Computed values

F2IK (space group P63/mmc), ε_biax = +1.5% in the (10-10) plane
functional: HSEsol
remark: without LO-TO splitting
maximum zone-center phonon frequency (no LO-TO splitting): 484 1/cm

AsCaSc (space group P4/nmm)
functional: HSE
remark: without LO-TO splitting
maximum zone-center phonon frequency (no LO-TO splitting): 275 1/cm

BaSr2NiSi2O8 (space group P-3m1)
functional: HSE
remark: without LO-TO splitting
maximum zone-center phonon frequency (no LO-TO splitting): 1024 1/cm

ScSrTe4Y (space group P2/m)
functional: HSE
remark: without LO-TO splitting
maximum zone-center phonon frequency (no LO-TO splitting): 231 1/cm